compound; symmetry; system; method; remark; result; experimental value
A15 Ta₃Au; -; Fe atom occupying an Au lattice site (FeAu), 1/8 substitution; BEEF-vdW; doubtful: it includes the strain energy of another functional's geometry; substitutional energy -0.5 eV; -
CuAuSn; No. 139; Li atom occupying a Cu lattice site (LiCu), 1/10 substitution; DFT-r2SCAN; -; substitutional energy -1.0 eV; -
gamma-MoC; P-6m2; Pb substituting for Mo, 1 in 18; BLYP; -; density of electronic states g(E) within roughly 0.4 eV on either side of the Fermi level 0.291 states/eV per atom; -
Ti₂Co₂Cu; No. 127; (100) slab, 10.0 Å thick film; vdW-DF-cx; -; density of electronic states g(E) within roughly 0.2 eV on either side of the Fermi level 0.960 states/eV per atom; -
BaSiO₃; No. 19; (001) slab, 18.7 Å thick film; DFT-HSE06; -; VBM depth below vacuum 6.0 eV; -
ordered Ti₂Ta₀.₅Nb₀.₅P; No. 38; -; rev-vdW-DF2; -; volume 15 Å³/atom; -
NbMn₂ Laves phase; -; (101̄0) slab, 12.4 Å thick film; DFT-PBEsol; -; density of electronic states g(E) within roughly 0.2 eV on either side of the Fermi level 1.494 states/eV per atom; -
KCrO₂; No. 12; Sn atom occupying a Cr lattice site (SnCr), 1/8 substitution; revM11; doubtful; calculated widest band gap in the vicinity of the Fermi level 6.020 eV; -
HfRuPdGa; No. 119; (100) slab, 10.5 Å thick film; WC; -; density of electronic states g(E) within roughly 0.2 eV on either side of the Fermi level 0.543 states/eV per atom; -
InBi; No. 129; (100) slab, 7.3 Å thick film; r2SCAN+D3(BJ); doubtful: it includes the strain energy of another functional's geometry; γ_surf 0.6 J m-2; -
LiNbO3-type ZnTiO₃; -; Ru atom occupying a Zn lattice site (RuZn), 1/8 substitution; r2SCAN+D3(BJ)-ATM; -; "calculated widest band gap in the vicinity of the Fermi level 1.713 eV; calculated HOMO-LUMO gap 1.713 eV"; undoped ZnTiO3 (R-3): band gap 3.1 eV
SiSSe; No. 12; Bi atom occupying a Si lattice site (BiSi), 1/12 substitution; r2SCAN+D3(BJ); -; "total magnetic moment per cell 1 μB; largest atomic spin magnetic moment 0.227 μB"; -
Ba3IrO7; P4/mbm; (100) surface, 11.6 Å film; SevenNet-0 (machine-learned potential); -; γ_surf 0.4 J m-2; -
Nb3Cr; Fm-3m; -; DFT-HSE06; -; density of electronic states g(E) within roughly 0.4 eV on either side of the Fermi level 0.949 states/eV per atom; -
thortveitite-type In2Ge2O7; C2/m; Bi substituting for Ge, 1 in 6; DFT (LDA); doubtful: it includes the strain energy of another functional's geometry; substitutional energy 3.6 eV; -
SrPt₄Sb₄P₂; No. 9; -; TASK; -; electron band mass 0.28 m₀; -
ordered CoTeCl₀.₅Br₀.₅; No. 25; -; DFT (LDA); -; magnetic moment 0.0 Bohr magnetons per atom; -
YLuO₃; No. 161; (112̄0) slab, 5.7 Å thick film; DFT-r2SCAN; -; calculated energy gap 4.0 eV; -
delta-Pd2Al3; P-3m1; Ag substituting for Pd, 1 in 18; DFT-r2SCAN; -; "unit-cell parameter a 4.229 Å; lattice parameter c 5.162 Å; average distance from the dopant site to its 11 nearest neighbors 2.739 Å; ΔV_atom/V_atom 0.541 %"; -
Sc₆GeS₅; No. 12; Se atom occupying a S lattice site (SeS) (site 3 of 3), 1/20 substitution; r2SCAN+rVV10; -; substitutional energy 0.7 eV; -
PtNi₂Al₃; No. 164; (101̄0) slab, 10.8 Å thick film; DFT-r2SCAN; -; workfunction 4.6 eV; -
YScAs; No. 129; (101) slab, 14.4 Å thick film; DFT-r2SCAN; -; calculated energy gap 0.0 eV; -
Ga4N2PAs; Cm; (010) surface, 3.5 Å film; DFT-PBEsol; -; VBM depth below vacuum 5.4 eV; -
Ir₈Co; No. 139; neutral vacant Ir site (VIr) (next to 1 Co and 11 Ir), iridium-rich, 27 atoms/cell; MACE-MPA-0 (machine-learned potential); -; formation energy 2.0 eV; -